r2SCAN+U predicts that a neutral vacancy on the oxygen sublattice in sarcopside-type Ni3P2O8 (O-rich chemical potentials) has a defect formation energy of 4.9 eV.